Relaxed structures from a DFT study of interstitial O near the interface of SiO2 on 4H-SiC(1-100)

They can include metastable forms and reference structures, such as a clean host or a free molecule. Learned potentials proposed many of the starting structures, and made any amorphous part.

A periodic cell (C80H4O70Si112, charge -2), relaxed in r2SCAN:
266
Lattice="12.3112 0 0 0 10.0772 0 -0.1149 0.7693 25.09" pbc="T T T"
C 4.606 7.196 0.136
Si 7.631 5.169 0.184
Si 4.535 5.282 0.169
C 7.766 7.074 0.188
C 1.495 7.19 0.225
H 3.024 10.034 0.15
Si 10.756 5.148 0.345
Si 1.483 5.3 0.31
C 10.751 7.04 0.353
C 6.08 4.578 1.035
Si 6.164 7.776 1.044
Si 6.102 2.692 1.126
Si 3.032 2.788 1.123
C 9.16 4.543 1.112
Si 3.06 7.77 1.129
C 6.171 9.658 1.141
Si 9.191 2.698 1.215
Si 12.3 2.657 1.155
C -0.004 4.543 1.166
C 3.039 4.683 1.173
Si 9.225 7.762 1.184
Si 12.285 7.766 1.181
C 3.043 9.638 1.174
C 12.243 9.645 1.174
C 9.201 9.656 1.161
Si 1.505 0.2 2.039
Si 4.591 0.207 2.009
C 1.533 2.094 2.024
C 4.555 2.108 1.99
C 7.639 2.08 2.042
Si 7.67 0.186 2.086
Si 10.734 0.19 2.086
C 10.75 2.087 2.059
C 6.146 7.12 2.821
Si 6.116 5.222 2.87
Si 9.184 5.218 2.912
Si 3.051 5.261 2.947
C 3.057 7.147 2.906
C 9.221 7.113 2.917
C 12.291 7.111 2.932
Si 12.286 5.213 2.95
Si 1.517 2.714 3.821
Si 4.579 2.723 3.796
Si 7.655 2.707 3.809
Si 10.742 2.717 3.832
C 1.516 4.604 3.835
C 4.588 4.611 3.795
C 7.649 4.575 3.768
C 10.733 4.602 3.808
Si 7.668 7.726 3.788
Si 10.745 7.737 3.848
Si 1.517 7.754 3.825
Si 4.612 7.757 3.793
C 1.504 9.644 3.811
C 4.588 9.648 3.771
C 7.672 9.628 3.835
C 10.751 9.628 3.825
Si 3.054 0.188 4.698
Si 6.107 0.209 4.688
Si 9.227 0.205 4.718
Si 12.282 0.189 4.723
C 3.05 2.089 4.696
C 6.116 2.099 4.667
C 9.202 2.099 4.693
C 12.283 2.091 4.708
C 7.667 7.042 5.477
Si 1.508 5.241 5.618
Si 7.66 5.207 5.564
Si 10.729 5.249 5.602
Si 4.601 5.25 5.587
C 1.513 7.131 5.603
C 4.61 7.136 5.569
C 10.736 7.129 5.609
C 6.031 9.723 6.414
C 9.32 9.728 6.444
Si 3.046 2.719 6.477
Si 6.134 2.693 6.464
Si 9.201 2.696 6.496
Si 12.277 2.721 6.49
C 3.053 4.607 6.491
C 6.119 4.579 6.459
C 9.207 4.584 6.477
C 12.272 4.608 6.494
Si 3.076 7.745 6.476
Si 12.267 7.746 6.498
Si 6.22 7.788 6.519
Si 9.125 7.791 6.536
C -0.013 9.636 6.497
C 3.033 9.637 6.477
C 4.577 2.096 7.337
Si 4.571 10.281 7.344
C 1.499 2.085 7.36
C 7.665 2.07 7.353
C 10.765 2.108 7.408
O 7.669 8.407 7.365
Si 7.675 10.178 7.371
Si 1.51 10.262 7.372
Si 10.774 10.291 7.387
Si 6.106 5.2 8.244
Si 3.056 5.226 8.284
Si 9.225 5.209 8.273
Si 12.262 5.23 8.285
C 6.053 7.032 8.293
C 9.301 7.045 8.321
C -0.023 7.121 8.291
C 3.049 7.119 8.272
Si 1.488 2.695 9.133
Si 4.583 2.702 9.091
Si 7.666 2.695 9.114
C 7.657 4.581 9.104
Si 1.514 7.743 9.149
Si 7.677 7.79 9.051
C 4.6 9.616 9.127
Si 10.764 2.715 9.197
C 1.491 4.586 9.155
C 4.59 4.57 9.183
C 10.747 4.586 9.226
Si 4.608 7.718 9.152
Si 10.745 7.737 9.195
C 1.504 9.629 9.161
C 10.758 9.64 9.182
C 7.687 9.72 9.27
C 3.046 2.036 9.928
C 6.098 2.082 9.972
C 9.212 2.096 10.036
Si 3.065 10.219 10.01
Si 6.129 10.28 10.025
C -0.005 2.09 10.123
Si -0.024 10.265 10.085
Si 9.221 10.294 10.077
Si 7.651 5.257 10.835
Si 1.485 5.236 10.918
C 1.519 7.127 10.94
C 7.682 7.142 10.935
Si 4.647 5.22 10.982
Si 10.719 5.261 11.019
C 4.652 7.113 10.954
C 10.725 7.152 11.02
Si 3.035 2.695 11.616
Si 6.069 2.683 11.712
Si 9.211 2.696 11.796
C 3.031 4.583 11.758
C 9.121 4.569 11.783
Si 3.108 7.694 11.789
Si -0.027 7.763 11.823
Si 6.183 7.798 11.825
C 3.07 9.566 11.81
C 6.123 9.676 11.799
Si -0.013 2.752 11.931
C -0.042 4.648 11.938
C 6.208 4.555 11.865
Si 9.167 7.815 11.869
C -0.018 9.626 11.897
C 9.233 9.697 11.872
C 4.516 2.09 12.602
C 7.604 2.12 12.639
C 1.612 2.048 12.661
C 10.737 2.091 12.729
Si 1.565 10.223 12.687
Si 4.586 10.272 12.672
Si 7.648 10.329 12.683
Si 10.762 10.293 12.801
O 8.701 4.95 13.162
O 3.256 6.922 13.255
O -0.044 7.107 13.337
Si 7.155 4.455 13.511
Si 2.982 5.327 13.457
O 6.379 7.495 13.476
O 8.98 7.567 13.524
Si 0.088 5.504 13.612
H 10.67 2.487 13.752
O 7.309 2.844 13.895
O 2.124 2.51 13.971
Si 3.767 2.771 14.124
H 4.589 9.834 14.086
O 1.559 5.225 14.219
O 1.707 9.726 14.233
O 7.611 9.724 14.211
O 3.999 4.4 14.346
Si 7.655 8.091 14.33
O 10.838 9.844 14.391
O 11.379 5.095 14.807
O 6.653 5.12 14.871
O 4.202 2.078 15.5
O 2.794 7.75 15.748
Si 1.758 9.005 15.664
O 7.65 7.806 15.936
Si 11.19 9.411 15.905
O 0.24 8.521 15.994
Si 11.33 4.685 16.361
Si 6.11 5.164 16.378
O 11.019 3.095 16.457
O 5.08 6.417 16.465
O 9.961 8.668 16.62
O 11.508 0.608 16.839
Si 3.992 7.535 16.828
O 2.281 10.104 16.757
Si 4.195 2.846 16.918
O 5.482 3.794 16.976
O 2.952 3.867 17.098
O 0.44 4.932 17.145
O 10.12 5.452 17.095
O 4.628 9.035 17.103
Si 8.503 8.347 17.234
O 7.412 5.269 17.288
Si 11.695 2.038 17.477
O 0.936 2.425 17.719
Si 3.588 10.159 17.723
Si 1.528 3.932 17.836
O 4.169 1.583 17.946
Si 8.796 5.536 18.02
O 7.774 9.637 17.959
O 3.253 7.109 18.215
O 8.674 7.146 18.353
O 11.031 2.173 18.939
O 8.901 4.366 19.16
O 3.187 9.6 19.196
O 1.806 4.337 19.375
Si 8.024 10.204 19.492
Si 3.34 8.019 19.554
O 9.602 9.806 19.605
O 7.891 1.789 19.776
O 4.828 7.78 20.127
Si 8.56 3.249 20.321
O 11.707 8.168 20.326
Si 11.281 2.17 20.54
O 2.095 7.601 20.468
O 7.022 9.317 20.468
Si 10.681 9.38 20.73
Si 1.207 4.349 20.876
O 11.547 0.647 21.032
O 0.198 3.093 21.024
O 9.901 2.787 21.112
O 0.385 5.746 21.052
Si 0.616 7.353 21.066
Si 6.114 8.068 21.063
O 6.936 6.673 21.221
O 7.775 4.179 21.43
O 2.441 4.155 21.936
O 9.679 8.973 21.919
Si 7.804 5.651 22.156
O 9.247 6.428 22.318
O 5.483 8.336 22.515
O 0.62 7.915 22.562
Si 9.382 7.891 23.055
O 2.936 8.973 23.093
Si 2.744 4.518 23.492
Si 1.41 8.802 23.645
Si 4.472 8.931 23.61
O 4.097 5.426 23.738
O 7.318 5.475 23.699
O 0.771 10.316 23.663
O 4.976 10.495 23.712
O 7.652 0.905 23.841
O 10.5 0.877 23.87
O 1.458 5.435 23.89
O 8.001 8.235 23.874
H 10.705 5.503 24.022
O 10.663 8.126 24.02
Si 6.176 1.118 24.548
Si 11.988 1.045 24.559
Si 9.076 1.21 24.594
O 2.856 3.267 24.555
O 5.957 2.729 24.727
O -0.087 2.665 24.754
O 9.09 2.833 24.795

A periodic cell (C80H4O70Si112, charge -2), relaxed in r2SCAN:
266
Lattice="12.3112 0 0 0 10.0772 0 -0.1149 0.7693 25.09" pbc="T T T"
C 4.607 7.196 0.139
Si 7.632 5.165 0.193
Si 4.537 5.282 0.169
C 7.766 7.07 0.197
C 1.496 7.192 0.226
H 3.042 10.044 0.166
Si 10.757 5.146 0.349
Si 1.485 5.302 0.306
C 10.752 7.037 0.363
C 6.08 4.572 1.037
Si 6.165 7.777 1.05
Si 6.104 2.683 1.127
Si 3.033 2.784 1.118
C 9.162 4.537 1.116
Si 3.061 7.776 1.129
C 6.157 9.657 1.111
C 9.216 9.656 1.131
Si 9.191 2.691 1.219
Si 12.303 2.655 1.152
C 0 4.544 1.163
C 3.038 4.683 1.169
Si 9.224 7.764 1.192
Si 12.286 7.773 1.181
C 3.05 9.64 1.187
C 12.239 9.649 1.179
Si 1.506 0.198 2.042
Si 4.604 0.204 2.034
Si 7.671 0.164 2.039
C 1.534 2.094 2.024
C 4.551 2.107 1.984
C 7.64 2.077 2.046
Si 10.723 0.189 2.107
C 10.758 2.088 2.053
C 6.139 7.1 2.832
Si 6.108 5.216 2.87
Si 9.195 5.211 2.912
Si 12.295 5.222 2.943
Si 3.047 5.27 2.94
C -0.014 7.117 2.932
C 9.228 7.092 2.928
C 3.055 7.152 2.907
C 7.675 9.525 3.684
Si 1.519 2.709 3.818
Si 4.556 2.734 3.781
Si 7.657 2.706 3.829
Si 10.772 2.731 3.817
C 1.518 4.604 3.832
C 4.572 4.617 3.787
C 7.65 4.602 3.787
C 10.754 4.61 3.799
Si 7.669 7.716 3.776
Si 1.519 7.763 3.818
Si 4.614 7.774 3.78
Si 10.747 7.754 3.834
C 1.505 9.646 3.819
C 4.616 9.651 3.805
C 10.726 9.632 3.854
C 6.057 2.138 4.65
Si 3.072 0.186 4.691
Si 12.267 0.186 4.715
C -0.016 2.089 4.707
C 3.043 2.087 4.695
C 9.269 2.143 4.676
Si 6.237 0.202 4.765
Si 9.1 0.201 4.787
O 7.664 0.687 5.595
Si 1.51 5.228 5.612
Si 4.588 5.226 5.573
Si 7.662 5.233 5.583
Si 10.745 5.225 5.588
C 1.515 7.122 5.602
C 4.587 7.107 5.559
C 7.67 7.123 5.585
C 10.762 7.102 5.598
Si 3.05 2.7 6.471
Si 6.134 2.704 6.455
Si 9.205 2.708 6.488
Si 12.275 2.702 6.485
C 3.053 4.592 6.494
C 6.117 4.6 6.469
C 9.213 4.605 6.486
C 12.274 4.593 6.498
Si -0.029 7.748 6.492
Si 3.063 7.747 6.472
Si 6.113 7.727 6.484
Si 9.232 7.73 6.501
C -0.008 9.633 6.499
C 3.027 9.634 6.48
C 6.005 9.535 6.556
C 9.336 9.544 6.579
Si 7.672 10.285 7.246
C 4.586 2.069 7.337
C 1.5 2.08 7.364
C 7.668 2.143 7.434
C 10.759 2.081 7.407
Si 4.561 10.235 7.374
Si 10.78 10.243 7.414
Si 1.509 10.263 7.369
Si 6.128 5.222 8.242
Si 3.059 5.223 8.277
Si 9.206 5.228 8.27
Si 12.261 5.227 8.278
C -0.036 7.121 8.29
C 3.064 7.119 8.271
C 6.145 7.099 8.265
C 9.213 7.106 8.289
Si 1.489 2.696 9.129
Si 4.598 2.697 9.081
C 7.657 4.612 9.131
Si 1.516 7.746 9.15
Si 4.627 7.736 9.145
Si 7.677 7.768 9.148
C 7.682 9.641 9.14
Si 7.667 2.733 9.158
Si 10.751 2.708 9.187
C 1.492 4.589 9.154
C 4.607 4.589 9.178
C 10.732 4.602 9.22
Si 10.729 7.754 9.185
C 1.503 9.632 9.167
C 4.583 9.618 9.159
C 10.773 9.64 9.211
C 3.051 2.047 9.928
C 6.107 2.074 9.983
C 9.203 2.084 10.048
Si 3.058 10.226 10.025
Si 6.144 10.263 9.987
Si 9.204 10.273 10.038
C -0.01 2.099 10.123
Si -0.019 10.271 10.098
Si 1.486 5.237 10.915
Si 7.651 5.253 10.859
C 1.52 7.128 10.94
C 4.663 7.113 10.944
Si 4.65 5.221 10.983
Si 10.717 5.26 11.02
C 7.683 7.144 10.955
C 10.715 7.152 11.008
Si 3.036 2.699 11.617
Si 6.068 2.677 11.722
Si 9.213 2.689 11.807
C 3.033 4.587 11.756
C 9.123 4.566 11.792
Si 3.111 7.698 11.783
Si -0.028 7.766 11.816
Si 6.175 7.808 11.837
C 3.069 9.568 11.821
C 6.137 9.68 11.778
Si -0.014 2.755 11.93
C 6.207 4.553 11.876
C -0.043 4.651 11.935
Si 9.177 7.824 11.881
C -0.015 9.627 11.906
C 9.223 9.699 11.853
C 4.514 2.092 12.608
C 7.604 2.119 12.649
C 1.611 2.053 12.661
C 10.739 2.091 12.736
Si 1.566 10.226 12.701
Si 4.593 10.276 12.661
Si 7.649 10.329 12.681
Si 10.759 10.295 12.794
O 8.701 4.944 13.173
O 3.273 6.925 13.247
O -0.061 7.107 13.327
Si 7.155 4.448 13.527
Si 2.986 5.332 13.455
O 6.38 7.495 13.478
O 8.979 7.565 13.526
Si 0.085 5.507 13.61
H 10.679 2.479 13.761
O 7.309 2.838 13.908
O 2.118 2.523 13.969
Si 3.762 2.774 14.129
H 4.624 9.83 14.073
O 1.561 5.242 14.211
O 1.709 9.744 14.249
O 7.611 9.722 14.207
O 3.999 4.403 14.345
Si 7.656 8.092 14.338
O 10.819 9.834 14.381
O 11.38 5.094 14.803
O 6.657 5.12 14.884
O 4.191 2.078 15.503
O 2.789 7.753 15.746
Si 1.75 9.008 15.674
O 7.649 7.808 15.939
Si 11.183 9.411 15.898
O 0.231 8.518 15.982
Si 11.32 4.684 16.36
Si 6.101 5.167 16.389
O 11.013 3.095 16.453
O 5.071 6.421 16.46
O 9.956 8.673 16.62
O 11.511 0.612 16.82
Si 3.984 7.539 16.83
O 2.266 10.097 16.778
Si 4.182 2.847 16.922
O 5.471 3.794 16.976
O 2.941 3.871 17.092
O 0.428 4.936 17.146
O 10.1 5.447 17.08
O 4.62 9.04 17.102
Si 8.502 8.348 17.243
O 7.393 5.278 17.31
Si 11.691 2.038 17.473
O 0.93 2.429 17.715
Si 3.58 10.158 17.735
Si 1.52 3.937 17.837
O 4.155 1.585 17.95
Si 8.789 5.534 18.025
O 7.77 9.636 17.965
O 3.244 7.112 18.214
O 8.679 7.145 18.356
O 11.027 2.163 18.934
O 8.902 4.36 19.158
O 3.191 9.597 19.209
O 1.803 4.344 19.372
Si 8.022 10.2 19.502
Si 3.341 8.013 19.562
O 9.599 9.799 19.609
O 7.89 1.785 19.781
O 4.834 7.769 20.118
Si 8.561 3.246 20.326
O 11.706 8.163 20.325
Si 11.283 2.164 20.537
O 2.095 7.592 20.473
O 7.019 9.312 20.472
Si 10.681 9.374 20.734
Si 1.206 4.35 20.877
O 0.2 3.089 21.012
O 11.551 10.718 21.024
O 9.905 2.783 21.109
O 0.381 5.744 21.055
Si 0.614 7.351 21.073
Si 6.114 8.057 21.066
O 6.94 6.665 21.219
O 7.781 4.178 21.433
O 2.441 4.157 21.933
O 9.681 8.971 21.924
Si 7.807 5.65 22.164
O 9.248 6.431 22.323
O 5.474 8.312 22.514
O 0.614 7.922 22.564
Si 9.38 7.893 23.064
O 2.936 8.966 23.091
Si 2.746 4.521 23.491
Si 1.41 8.805 23.649
Si 4.473 8.93 23.609
O 4.1 5.425 23.736
O 7.321 5.473 23.704
O 0.777 10.319 23.668
O 4.981 10.494 23.674
O 7.655 0.913 23.828
O 10.512 0.893 23.846
O 1.461 5.443 23.884
O 7.996 8.232 23.879
H 10.702 5.505 24.025
O 10.658 8.133 24.03
Si 6.171 1.119 24.528
O 2.851 3.268 24.549
Si 11.989 1.049 24.56
Si 9.086 1.212 24.577
O -0.076 2.668 24.749
O 5.956 2.729 24.721
O 9.094 2.835 24.793

A periodic cell (C80H4O70Si112), relaxed in r2SCAN:
266
Lattice="12.3112 0 0 0 10.0772 0 -0.1149 0.7693 25.09" pbc="T T T"
Si 4.508 5.266 0.142
C 4.564 7.181 0.091
Si 7.611 5.152 0.167
C 7.742 7.061 0.169
C 1.466 7.177 0.217
H 3.018 10.032 0.168
Si 10.734 5.131 0.347
Si 1.46 5.285 0.301
C 10.726 7.023 0.366
C 6.055 4.555 1.017
Si 6.119 7.759 0.975
Si 6.08 2.674 1.117
Si 3.012 2.775 1.117
C 9.136 4.527 1.121
Si 3.034 7.755 1.101
C 6.148 9.64 1.137
Si 12.28 2.646 1.163
Si 9.17 2.683 1.222
C 12.287 4.531 1.175
C 3.019 4.67 1.169
Si 9.194 7.741 1.186
Si 12.264 7.754 1.18
C 3.027 9.624 1.188
C 9.181 9.638 1.177
C 12.219 9.634 1.195
Si 1.486 0.19 2.041
Si 4.58 0.191 2.01
C 1.516 2.084 2.034
C 4.538 2.091 1.997
Si 7.648 0.166 2.078
Si 10.709 0.179 2.103
C 7.616 2.057 2.05
C 10.729 2.078 2.08
C 6.067 7.096 2.728
Si 6.08 5.198 2.828
Si 3.028 5.247 2.933
Si 9.159 5.202 2.911
Si 12.269 5.205 2.948
C 3.027 7.134 2.893
C 9.17 7.094 2.941
C 12.27 7.104 2.941
Si 4.577 7.738 3.749
Si 7.54 7.707 3.688
Si 1.505 2.709 3.819
Si 4.561 2.701 3.792
Si 7.635 2.672 3.807
Si 10.729 2.711 3.843
C 7.613 4.543 3.755
C 1.501 4.6 3.842
C 4.569 4.594 3.793
C 10.714 4.607 3.827
Si 1.505 7.748 3.817
C 1.494 9.636 3.825
C 4.585 9.627 3.797
C 7.652 9.596 3.848
Si 10.735 7.731 3.86
C 10.731 9.619 3.866
Si 3.046 0.181 4.7
Si 6.115 0.17 4.703
Si 9.202 0.166 4.748
Si 12.281 0.192 4.734
C 3.037 2.079 4.704
C 6.099 2.062 4.69
C 9.186 2.075 4.72
C 12.274 2.092 4.721
C 7.269 6.974 5.378
Si 7.542 5.134 5.531
O 8.609 7.376 5.511
Si 1.508 5.236 5.618
Si 4.563 5.214 5.577
Si 10.745 5.269 5.609
C 1.569 7.127 5.605
C 4.556 7.111 5.554
C 10.947 7.152 5.65
Si -0.02 2.736 6.493
Si 3.044 2.706 6.479
Si 6.104 2.673 6.467
Si 9.203 2.737 6.487
C 6.066 4.537 6.476
C 3.043 4.593 6.502
C 12.273 4.615 6.508
C 9.165 4.656 6.458
Si 3.073 7.746 6.482
Si 0.096 7.772 6.527
Si 6.04 7.756 6.477
C 3.065 9.635 6.487
C 6.149 9.635 6.489
C 0.009 9.664 6.522
C 9.293 9.719 6.565
Si 9.574 7.895 6.66
C 4.581 2.066 7.345
Si 10.811 0.272 7.435
C 1.507 2.098 7.376
C 7.666 2.091 7.359
C 10.765 2.153 7.413
Si 1.539 10.287 7.394
Si 4.601 10.261 7.37
Si 7.699 10.273 7.389
Si 6.126 5.224 8.229
C 6.163 7.122 8.243
Si -0.029 5.248 8.293
Si 3.066 5.232 8.288
Si 9.217 5.259 8.255
C 0.009 7.143 8.318
C 3.086 7.128 8.279
C 9.271 7.156 8.318
Si 1.505 2.717 9.145
Si 4.604 2.713 9.092
Si 7.677 2.726 9.127
C 7.669 4.619 9.098
C 4.617 9.623 9.139
Si 10.769 2.752 9.204
C 1.506 4.605 9.166
C 4.619 4.602 9.177
C 10.739 4.639 9.219
Si 4.643 7.739 9.158
Si 1.552 7.761 9.183
Si 7.697 7.771 9.152
Si 10.791 7.778 9.242
C 1.529 9.649 9.177
C 7.701 9.651 9.16
C 10.793 9.671 9.203
C 3.069 2.061 9.934
C 6.126 2.086 9.97
C 9.212 2.103 10.031
Si 3.085 10.241 10.031
Si 6.148 10.278 10.009
C 0.003 2.124 10.127
Si 0.008 10.297 10.112
Si 9.24 10.297 10.063
Si 1.504 5.252 10.935
Si 7.663 5.253 10.851
C 4.685 7.124 10.943
C 7.704 7.151 10.939
Si 4.664 5.231 10.992
Si 10.737 5.281 11.034
C 1.548 7.144 10.96
C 10.746 7.174 11.033
Si 3.055 2.714 11.63
Si 6.085 2.69 11.725
Si 9.226 2.705 11.807
C 3.053 4.601 11.762
C 9.138 4.582 11.786
Si 3.138 7.711 11.801
Si 0.004 7.785 11.845
Si 6.196 7.815 11.839
C 3.097 9.583 11.818
C 6.159 9.689 11.776
Si 0.004 2.775 11.947
C 6.225 4.564 11.866
C -0.027 4.67 11.943
Si 9.196 7.837 11.89
C 0.006 9.648 11.906
C 9.241 9.713 11.852
C 4.536 2.103 12.607
C 7.622 2.131 12.644
C 1.631 2.067 12.668
C 10.751 2.107 12.732
Si 1.591 10.242 12.71
Si 4.615 10.29 12.672
Si 7.668 10.343 12.69
Si 10.78 10.31 12.807
O 8.71 4.962 13.158
O 3.313 6.934 13.252
O -0.034 7.125 13.346
Si 7.168 4.464 13.534
Si 3.013 5.344 13.471
O 6.402 7.5 13.466
O 8.991 7.575 13.52
Si 0.103 5.522 13.633
H 10.678 2.497 13.757
O 7.324 2.851 13.897
O 2.143 2.537 13.969
Si 3.788 2.782 14.143
H 4.655 9.834 14.077
O 1.584 5.254 14.213
O 1.735 9.741 14.243
O 7.625 9.728 14.203
O 4.028 4.41 14.343
Si 7.669 8.097 14.347
O 10.83 9.835 14.376
O 11.391 5.099 14.806
O 6.66 5.132 14.879
O 4.222 2.075 15.504
O 2.801 7.753 15.738
Si 1.765 9.009 15.679
O 7.656 7.805 15.937
Si 11.192 9.409 15.902
O 0.242 8.521 15.97
O 11.02 3.098 16.447
Si 11.334 4.686 16.369
Si 6.111 5.168 16.397
O 5.077 6.418 16.462
O 9.96 8.665 16.604
O 11.514 0.614 16.811
Si 3.988 7.534 16.834
O 2.28 10.102 16.774
Si 4.203 2.839 16.933
O 5.487 3.792 16.975
O 2.953 3.855 17.085
O 0.449 4.933 17.136
O 10.12 5.455 17.087
O 4.626 9.031 17.109
Si 8.51 8.346 17.245
O 7.417 5.278 17.294
Si 11.692 2.038 17.471
O 0.931 2.425 17.717
Si 3.59 10.152 17.743
Si 1.532 3.928 17.832
O 7.772 9.636 17.95
O 4.173 1.576 17.955
Si 8.803 5.535 18.026
O 3.232 7.105 18.208
O 8.685 7.146 18.357
O 11.016 2.152 18.926
O 8.908 4.361 19.159
O 3.188 9.589 19.211
O 1.812 4.335 19.367
Si 8.016 10.201 19.486
Si 3.332 8.003 19.557
O 9.591 9.792 19.603
O 7.885 1.783 19.767
O 4.826 7.75 20.112
Si 8.558 3.238 20.314
O 11.7 8.153 20.306
Si 11.272 2.152 20.528
O 2.091 7.585 20.478
O 7.012 9.31 20.456
Si 10.678 9.364 20.719
Si 1.195 4.333 20.86
O 0.19 3.076 21.002
O 0.376 5.729 21.046
Si 6.109 8.058 21.044
O 11.541 10.708 21.027
O 9.895 2.77 21.107
Si 0.603 7.336 21.052
O 6.938 6.671 21.225
O 7.771 4.167 21.424
O 2.42 4.127 21.932
O 9.688 8.955 21.921
Si 7.799 5.636 22.145
O 9.245 6.406 22.331
O 5.464 8.338 22.493
O 0.583 7.899 22.554
Si 9.379 7.874 23.048
O 2.897 8.976 23.07
Si 2.718 4.488 23.48
Si 1.375 8.79 23.625
Si 4.435 8.924 23.568
O 4.072 5.394 23.729
O 7.306 5.453 23.692
O 0.745 10.305 23.68
O 4.943 10.485 23.713
O 7.631 0.884 23.851
O 10.477 0.857 23.885
O 1.435 5.407 23.893
O 7.995 8.222 23.869
H 10.684 5.48 24.029
O 10.645 8.114 24.039
Si 6.149 1.105 24.535
Si 11.962 1.033 24.566
Si 9.053 1.191 24.598
O 2.833 3.245 24.561
O 5.936 2.714 24.725
O 12.196 2.652 24.771
O 9.069 2.813 24.81
